- Ru2Al3 (space group I4/mmm), randomly placed Ru vacancies, 6.0 per 100 lattice sites, or 15% of the Ru sites: r²SCAN on PBEsol geometries DOS at EF 0.30 states/(eV atom)
- the reaction AlH(CH3)2I* → AlH(CH3)2* + I* on Al-terminated γ-TiAl(110): harmonic transition-state theory on r²SCAN+rVV10//rev-vdW-DF2 (remark: the same calculation in rev-vdW-DF2 missed its lab check on barriers; an adsorbate has partly split; only an estimate, as no saddle converged; the slab's lower magnetic state isn't used) log10 of the rate constant of the forward reaction in s⁻¹ at 200 °C 9.8, log10 of the rate constant of the forward reaction in s⁻¹ at 300 °C 10.2, log10 of the rate constant of the forward reaction in s⁻¹ at 400 °C 10.5
- single N-for-O substitution in an amorphous oxide with cation composition In:Ga:Zn = 1:4:1, at an O site originally bonded to Ga at 1.81 Å, Ga at 1.91 Å, In at 2.12 Å, Fermi level at the conduction band minimum, against ½N2 and ½O2: HSE (remark: a learned potential made the glass; not checked against measurements, and a related check on crystals missed; one site in one model) charged-state formation energy (q = +1) 5.59 eV, charged-state formation energy (q = -1) 3.46 eV
- the reaction CH3C(CH2)(CH3)N* → CH3C(CH2)CH3* + N* on Si-terminated Mo3Si(110): optB88-vdW//rev-vdW-DF2 (remark: not checked against measurements) reaction energy relative to isolated adsorbed species, without coadsorbate interactions 0.90 eV
- clean W(110), reaction [C5H7O2]* + MoOF4 → F* + [C5H7O2]MoOF3* at a full inhibitor layer of acetylacetone (enol) (bound by Hacac → C5H7O2* + ½ H2; 2.7 per nm²), 1.48 nm² cell: r²SCAN+rVV10 (remark: not checked against measurements) reaction energy to the adsorbed products, relative to the separated reactants -0.57 eV
- Mg at the Σ7 [0001] symmetric tilt grain boundary with (21-30) boundary plane in hcp Ru, substituting for Ru, 1.64 solute atoms per nm²: PBEsol + Landauer transport (remark: the same calculation in r2SCAN missed its lab check on pure metals' clean boundaries; may not be converged) solute-induced increase in specific grain boundary resistance 0.149 fΩ m², areal resistance 0.728 fΩ m², mean reflection coefficient for electrons 51.5 %, G/A (Landauer) 0.7074 ×10¹⁵ S/m²
- interstitial N in the subsurface of Si-terminated TaSi2(10-12), 1.0 N atoms/nm², most stable site 2.15 to 4.3 Å deep: rev-vdW-DF2 height h of N above the top atoms of the bare surface -3.31 Å, shortest N–Si distance 1.77 Å, N Bader charge -2.05 e
- the reaction CH2CH* → CH2C* + H* on Mo/N-terminated β-Mo2N(001): harmonic transition-state theory on optB88-vdW//rev-vdW-DF2 (remark: the same calculation in rev-vdW-DF2 missed its lab check on barriers) log10 of the rate constant of the forward reaction in s⁻¹ at 200 °C 11.8, log10 of the rate constant of the forward reaction in s⁻¹ at 300 °C 12.0, log10 of the rate constant of the forward reaction in s⁻¹ at 400 °C 12.1, log10 of the reverse reaction rate per site in s⁻¹ at unit coverages and 300 °C 6.8
- Al (space group No. 225), Rh substituting for Al at the unstable stacking fault for 1/6[11-2] slip on (111): RPBE on r²SCAN geometries (remark: not checked against measurements) ΔE_seg (site adjacent to the fault plane, nearest position, negative = segregation favored) 0.060 eV, segregation energy at the lowest-energy site near the fault (negative = bound) -0.047 eV
- gas-phase dissociative electron attachment e⁻ + InCl(NMe3) → In(NMe3)⁻ + Cl: CCSD(T)//ωB97X-D3(BJ) (remark: not checked against measurements) 0 K thermochemical limit for the reaction 4.52 eV
- Mo(110), with half a layer of O in threefold hollows (2×1), surface O atom (bonded to 3 Mo, and to Si of the adsorbate; 0.3 Å above the adsorbate-free surface's top heavy atom) beside reacted SiMe3Cl (split into C3H9Si (on O) and Cl (on Mo)), coverage 0.89 per nm²: r²SCAN on r²SCAN+rVV10 geometries (remark: other products may be lower) ground-state partial charge on O from Bader analysis -1.42 e, Bader charge on core-ionised O, counting the hole's positive charge -0.91 e
- InGaZnO4 (space group P2/m), vacancy of In next to a vacancy of O, with its cations ordered, on the In site with 6 O neighbours at a mean 2.19 Å and the O site with 3 In + 1 Zn neighbours at a mean 2.12 Å, net spin 1 μB at charge +2 and 2 μB at charge +1, in a metastable form at charge +1: r²SCAN (remark: one charge is never the lowest (negative U); a lower electronic state was found; one charge would lose its carrier to a band; this method missed its lab check) ε(2+/+) − Ev 1.93 eV, Ec − ε(2+/+) -0.14 eV
- amorphous Al2O3 with 7.2 OH per nm², band of the bend of OH bonded to two Al (the 4th highest in wavenumber of 6 such; one mode per cell), 1.1 nm² cell: GGA-PBEsol (remark: such values missed their lab check in r2SCAN+rVV10; one small patch, and a learned potential made the glass) harmonic frequency 991 1/cm
- amorphous HfO2 surface with an OH density of 6.7 nm⁻², reaction O-H* + Hf(NEtMe)4 → O-Hf(NEtMe)3* + HNEtMe (Hf(NEtMe)4 = tetrakis(ethylmethylamido)hafnium) at a full inhibitor layer of acetylacetone (enol) (bound by Hacac + OH* → C5H7O2* + H2O; 3.3 per nm²), 1.19 nm² cell, gas at 10 Pa: transition-state theory on rev-vdW-DF2//r²SCAN+rVV10 (remark: not checked against measurements; a surface atom is drawn up, over an unknown barrier; an unconfirmed saddle; crowded by its periodic images; one patch of a glass that a learned potential made; with estimated vibrations) log10 of the net rate per site in s⁻¹ at 150 °C, ignoring competing reactions -23.9, log10 of the net rate per site in s⁻¹ at 250 °C, ignoring competing reactions -20.7, log10 of the net rate per site in s⁻¹ at 350 °C, ignoring competing reactions -18.6
- vertical heterostructure of bottom WS2 (AbA), middle MoS2 (BcB) and top WS2 (CbC) monolayers, sites lettered from the bottom, anions in capitals, strained to a common lattice: r²SCAN+rVV10 (remark: not checked against measurements) wavefunction weight on layer 2 from the bottom at the conduction band edge Ec 100 %, wavefunction weight on layer 3 from the bottom at the conduction band edge Ec 0.00 %
- *C2H4 → *CH2CH + *H on t-WSi2(112) (tetragonal phase, Si-terminated): harmonic transition-state theory on r²SCAN+rVV10//rev-vdW-DF2 (remark: the same calculation in rev-vdW-DF2 missed its lab check on barriers) log10 of the rate constant of the forward reaction in s⁻¹ at 200 °C 0.4, log10 of the rate constant of the forward reaction in s⁻¹ at 300 °C 2.6, log10 of the rate constant of the forward reaction in s⁻¹ at 400 °C 4.1, log10 of the reverse reaction rate per site in s⁻¹ at unit coverages and 300 °C 2.8, log10 of the reaction probability per incident gas molecule at 300 °C -0.9
- clean Cu(111), reaction C4H10N* + H2O → BuNH2 + OH* at a full inhibitor layer of butylamine (bound by BuNH2 → C4H10N* + ½ H2; 6.1 per nm²), 1.48 nm² cell: RPBE//r²SCAN+rVV10 (remark: r2SCAN+rVV10 missed its lab check on layers' densities and losses) reaction energy to the adsorbed products, relative to the separated reactants 0.50 eV, reaction energy from the separated reactants to the separated products -1.11 eV, reaction energy for desorption of the gaseous product -1.61 eV
- gas-phase ion-pair formation e⁻ + CH2=C=O → CO⁺ + CH2⁻ + e⁻, parent molecule: ketene: B2GP-PLYP-D3(BJ)//ωB97X-D3(BJ) (remark: not checked against measurements) 0 K thermochemical limit for the reaction 16.85 eV
- aqueous Si(OH)2F-OSiH3 + OH⁻ reaction (Si–O cleavage, SiO2 cluster model), 3 further explicit waters, etchant at 1 mol/L, an alternative to the lowest path found, associative path: PBE0-D3(BJ)/SMD//B3LYP-D4 (remark: this method missed its lab check) activation free energy at 25 °C (largest rise from the reactants or any earlier minimum) 66.8 kJ mol⁻¹
- gas-phase dissociative ionization e⁻ + ZnH(hmds) → ZnH⁺ + hmds + 2 e⁻, hmds: bis(trimethylsilyl)amido: B2GP-PLYP-D3(BJ)//ωB97X-D3(BJ) (remark: not checked against measurements) 0 K thermochemical limit for the reaction 12.04 eV
- Ga2O3 with an amorphous structure, O atom (bonded to 3 Ga at 1.81 to 2.05 Å), defect-free, quenched sample 1: LAK on r²SCAN geometries (remark: such values missed their lab check; a learned potential made the glass) C_Q(¹⁷O) 5.07 MHz
- Be-doped rock-salt MgO (1 Be replacing Mg in 16 formula units), (001) film clamped to the lattice of TiN, space group Cm, pseudocubic axes a ≤ b: LDA (remark: the same calculation in PBEsol on the r2SCAN+rVV10 structure missed its lab check) optical dielectric constant along the a axis 3.15, b-axis optical permittivity 3.15, optical-frequency dielectric constant for E ∥ c 3.13
- non-crystalline In-Ga oxide of metal composition In:Ga = 1:1, Ga atom (bonded to 4 O; 2.63 Å from the defect) at interstitial H (charge +1; as a hydroxyl; nearest metals Ga at 2.5 Å, Ga at 2.6 Å, In at 2.7 Å, In at 3.0 Å and In at 3.0 Å): r²SCAN (remark: not checked against measurements; a learned potential made the glass; without the cell's charged background, about 0.2 eV higher per unit of positive charge; with the core hole its sign may differ) Ga 1s binding energy shift in the initial-state approximation, relative to the Ga mean in the pristine film -0.09 eV, initial-state ΔBE(Ga 1s) vs. the same atom without the defect 0.10 eV
- solid Ru(C5Me5)(C10H11) (C10H11 has SMILES [CH2-]C(C)=Cc1ccccc1), molecular crystal, space group P21/c, 4 formula units per primitive cell: rev-vdW-DF2 (remark: this method missed its lab check on differences between like compounds; this functional's sublimation energies depend on the pseudopotentials) ΔE_sub (static, no vibrations) 120.6 kJ mol⁻¹, estimated sublimation enthalpy ΔH_sub at 298 K (static ΔE_sub − 2RT) 115.7 kJ mol⁻¹, crystal dissociation energy into unrelaxed monomers 123.0 kJ mol⁻¹, energy of the gas-phase optimised molecule relative to the isolated molecule in its crystal conformation -2.3 kJ mol⁻¹